formula  space group  case  method  remark  result
amorphous InGaZnO₄ generated with a cooling rate of 270 K/ps  -  In atom (bonded to 6 O; 3.93 Å from the defect) at an O vacancy (charge 0; the missing O was bonded to 2 In and 2 Zn; nearest metals Zn at 1.7 Å, In at 1.9 Å, In at 2.1 Å, Zn at 2.6 Å and Zn at 3.2 Å)  LAK on r²SCAN geometries  such values missed their lab check, which had only other elements; a learned potential made the glass  quadrupole coupling constant C_Q of ¹¹⁵In -159 MHz
6-atom Au cluster on the Ta(110) surface  -  lowest heaped or upright form  r²SCAN+rVV10  -  minimum Au-Au interatomic distance in the cluster 2.71 Å; nearest-neighbour distance to surface Ta 2.67 Å; q_B(cluster) -3.46 e; cluster net spin magnetic moment from Hirshfeld analysis 0.0 μ_B; cluster adhesion energy referenced to the unrelaxed gas-phase cluster in its supported shape (positive means bound) 18.09 eV
three-step thermal ALD of Rh on the Rh(111) surface with sequential [RhCl(CO)₂]2, HI and H₂ exposures  -  doses: 10 Pa for 2 s then 100 Pa for 10 s then 100 Pa for 10 s, with 5 s purges  a mean-field microkinetic model on RPBE//rev-vdW-DF2 (worse than guessing on published processes)  this model missed its lab check; the model has no sink for the precursor's carbon, so any that stays limits growth; unlimited, CVD-like growth from an endless supply of gas  net GPC (Rh, 200 °C) 18 atoms/nm²; net GPC (Rh, 300 °C) 890 atoms/nm²; net GPC (Rh, 400 °C) 2700 atoms/nm²
the first transition state in the aqueous cleavage of the Si-O bond of Si(OSiH3)F2-OSiH3 (a cluster model of SiO2) by HF  -  6 further explicit waters, etchant at 1 mol/L, associative path; at this point: Si-F forms  B3LYP-D4/C-PCM  -  Si–O(leaving group) distance 1.609 Å; imag. freq. (abs. value) 116 cm^-1; r(Si–F, forming) 2.386 Å; entering group–reaction centre–leaving group angle 80 deg
reaction of HBr with the aluminum silicate model compound Al(OH)₂(H₂O)-OSi(OH)₃ to break the Al–O bond under aqueous conditions  -  3 further explicit waters, etchant at 1 mol/L, its parts already together, a path on which the metal first binds the new group  ωB97M-V/SMD//B3LYP-D4  this method missed its lab check; includes the metal's uptake of water; the metal may hold too few waters; forms with a further bridge, which can be much lower, were left out  ΔG_RC relative to isolated reactants (T = 25 °C) -34.3 kJ/mol; free energy of TS1 with respect to the isolated reactants at 25 °C (Al–Br formation with 3 H transfers) 12.4 kJ/mol; relative free energy of the pre-cleavage intermediate carrying a new non-aqua ligand on the metal (25 °C, sum of isolated reactants set to zero) 12.3 kJ/mol; G(TS2) − G(separated reactants) for the Al–O bond-breaking step at 25 °C 25.9 kJ/mol; G_rel of the product complex (25 °C, reference: infinitely separated reactants) 6.7 kJ/mol
Ir(CH₂CHCH₂)₂(CH₂CHCH)* → Ir(CH₂CHCH₂)₂* + CH₂CHCH* on Ir(211)  -  -  harmonic transition-state theory on r²SCAN+rVV10//rev-vdW-DF2  the same calculation in rev-vdW-DF2 missed its lab check on barriers  log10 of the forward rate coefficient in s⁻¹ at 200 °C 11.0; log10 of the forward rate coefficient in s⁻¹ at 300 °C 11.4; log10 of the forward rate coefficient in s⁻¹ at 400 °C 11.7; log10 k_b (s⁻¹ per site, unit coverages) at 300 °C 3.8
clean Ru(0001) surface  -  reaction Ru(EtCp)2 → C14H17Ru* + H* (by C-H scission; Ru(EtCp)2 = bis(ethylcyclopentadienyl)ruthenium) at a full inhibitor layer of N,N-dimethylaniline (bound by PhNMe2 → C8H10N* + ½ H2; 1.9 per nm²), 1.57 nm² cell  r²SCAN+rVV10  not checked against measurements  apparent activation energy relative to the separated reactants 0.76 eV; activation energy from the adsorbed state 1.65 eV; shift of the transition-state energy by the inhibitor, inhibited less uninhibited surface, each at its best site 3.05 eV; adsorbed-product state energy with respect to the isolated reactants 0.44 eV
cell of 16 MgO formula units in the NaCl structure with 2 Be substituting for Mg  -  one quasi-random cell, (001) film clamped to the lattice of TiN, space group P1  GGA-PBEsol  not checked against measurements  ω_min of the optical phonons at Γ (32-atom cell, nonanalytic term excluded) 195 cm^-1; Gamma-point frequency of the top optical branch (32-atom cell, nonanalytic term omitted) 846 cm^-1
monoclinic P21/c ZrO₂ with 12.5% cation-site Ga doping and 3.12% of O sites vacant for charge compensation  -  clamped to the polar phase's (001) plane at -2% biaxial strain, in its own lowest orientation, one quasi-random Zr28Ga4O62 cell  DFT-LDA  not checked against measurements  ε_r^S (static, mean) 18.8; static permittivity normal to the film at fixed strain, with its long axis along the film's normal and its twofold axis in the film's plane 16.7; direction-averaged optical permittivity 5.22; lowest principal low-frequency permittivity at constant strain, electronic plus ionic 16.5; intermediate principal static dielectric constant at constant strain 19.3; largest principal static ε_r at constant strain 20.7
neutral W atom interacting with a neutral Ir atom in vacuum  -  lowest electronic state found, the interaction energy over the bare nuclei's repulsion  scalar-relativistic r²SCAN  not checked against measurements; lacks spin-orbit coupling, which matters here  screening function at an interatomic distance of 1.8 Å -3.5e-05; screening function at an interatomic distance of 2 Å -0.000106
attack of aqueous HF₂⁻ on the SiGe cluster model SiH(GeH₃)(SiH₃)-SiH₃ with cleavage of the Si–Si bond  -  3 further explicit waters, etchant at 1 mol/L, associative path  LC-ωPBE-D3(BJ)/SMD//B3LYP-D4  this method missed its lab check; the change with temperature is unreliable  base-10 logarithm of the per-bond Eyring rate in s⁻¹ at 80 °C and an etchant concentration of 1 mol L⁻¹ -8.9
a-In–Ga–Zn–O with cation ratio In:Ga:Zn = 1:2:1  -  O atom (bonded to 2 Ga and 1 Zn at 1.85 to 1.96 Å), defect-free, quenched sample 3  r2SCAN meta-GGA  such values missed their lab check; a learned potential made the glass  ¹⁷O quadrupolar coupling constant C_Q 6.13 MHz; quadrupole asymmetry parameter η 0.56
the gas-phase ion-pair formation e⁻ + HNEtMe → CH2NHMe⁺ + CH3⁻ + e⁻  -  parent molecule: ethylmethylamine  r²SCAN-D4//ωB97X-D3(BJ)  not checked against measurements  thermochemical reaction threshold ΔE(0 K) 9.22 eV
H-terminated Ge(100)-(2×1) (one H per dimer atom)  -  N atom (in C9H24HfN3; bonded to 2 C and Hf; one of 3 alike) of the adsorbed product of the step Ge-H* + Hf(NEtMe)4 → Ge-Hf(NEtMe)3* + HNEtMe, coverage 0.78 per nm²  HSE06 ΔSCF on r²SCAN+rVV10 geometries  not checked against measurements; the product may have lower forms  ΔBE(N 1s) relative to N bonded to 2 C and 1 Hf in Hf(NEtMe)4(g) -0.20 eV
amorphous Si₃₆F₈O₆₈ representing fluorosilicate glass (SiOF) with 7 at.% F  -  reaction Si-F + H2O → Si-OH + HF of one molecule with one Si-F bond, at one 1.58 Å bond picked as typical, with the attacked Si bonded to F at 1.58, O at 1.60, O at 1.60 and O at 1.63 Å, and the leaving F to 1 Si  r²SCAN+rVV10  this method missed its lab check on reaction energies; the glass is a bond-switching model  final-state energy relative to the free reactant molecule and pristine glass (by-product in the gas phase, negative if exoergic) 0.31 eV
neutral Mg atom interacting with a neutral S atom in vacuum  -  lowest electronic state found, relative to the separate atoms  scalar-relativistic LDA  not checked against measurements  interatomic potential energy U(r) at r = 1.5 Å 4.515 eV; interatomic potential energy U(r) at r = 1.6 Å 1.566 eV; interatomic potential energy U(r) at r = 1.8 Å -1.687 eV; interatomic potential energy U(r) at r = 2 Å -2.826 eV
diamond cubic Si  -  Ge-vacancy complex, net spin 1 μB at charge -1 and 0 μB at charge -2, in a metastable form at charge -1  r2SCAN meta-GGA  one vibration describes it poorly; one charge would lose its carrier to a band; such barriers missed their lab check, and real ones can be far lower  classical e⁻ capture barrier (CCD curve crossing, q_initial = -1) 0.12 eV; Marcus barrier for electron capture in charge state -1 0.06 eV
TiSi₂  Cmcm, No. 63  oxygen trapped by the titanium vacancy, O next to 3 Si  r2SCAN meta-GGA  -  lowest of the three local vibrational mode energies of O (host atoms fixed) 44 meV; O LVM energy (middle of 3 modes, fixed host) 59 meV; vibrational quantum hν of O in a rigid host (stiffest of three modes) 67 meV
ZB AlN containing 33.3% gadolinium (cation basis)  -  stress-free, one quasi-random Al32Gd16N48 cell  r2SCAN meta-GGA  not checked against measurements  energy referenced to the wurtzite polymorph 83.8 meV per formula unit
the Σ79 (11 1 6)[11-2] symmetric tilt grain boundary in bcc Mo  -  -  RPBE  the same calculation in r2SCAN missed its lab check  GB energy 2.070 J m⁻²
bare Ag(111) surface  -  ordered monolayer of the thiol C8H18S (R-SH → RS* + ½ H2, R = octyl), 3.97 molecules per nm², 2 per cell  BEEF-vdW on rev-vdW-DF2 geometries  this kind of calculation missed its lab check; without the metal adatoms that real thiolates bind; such changes were mostly too negative  coating-induced work function change -0.57 eV
acid–base equilibrium [Ga(C₆H₅N₃)(H₂O)₅]³⁺ ⇌ H⁺ + [Ga(C₆H₅N₃)(OH)(H₂O)₄]²⁺ in aqueous medium  -  ligand, in any protonation state: benzotriazole  ωB97M-V/C-PCM//B3LYP-D4 with no outer waters and a literature proton hydration energy  the same calculation in ωB97M-V/SMD missed its lab check  acid dissociation constant (pKa) at 25 °C -11.5
MgO  Fm3̄m, No. 225  interstitial O, in its lowest form at each charge  HSE06 hybrid DFT  the supercell may bias an open shell's anisotropy; not checked against measurements  P_min (q = +1, E_F at VBM), lowest principal value of the elastic dipole tensor P_ij (P > 0 for expansion) 10.7 eV; median eigenvalue of P_ij for q = +1 and E_F = E_v (positive = lattice expansion) 13.7 eV; P_1 in the +1 charge state for E_F = E_v (elastic dipole principal values ordered P_1 ≥ P_2 ≥ P_3, positive for dilatation of the crystal) 17.7 eV
a-In–Ga–Zn–O with cation ratio In:Ga:Zn = 1:1:2  -  O atom (bonded to 1 In, 1 Ga and 2 Zn; 3.65 Å from the defect) at an O vacancy holding one H (charge +1; as H on metal; the missing O was bonded to 1 In and 2 Zn; nearest metals Zn at 1.8 Å, Zn at 1.9 Å, In at 2.8 Å, Zn at 2.8 Å and Zn at 3.3 Å)  r2SCAN meta-GGA  such values missed their lab check; a learned potential made the glass  ¹⁷O quadrupolar coupling constant C_Q -3.08 MHz; quadrupole asymmetry parameter η 0.55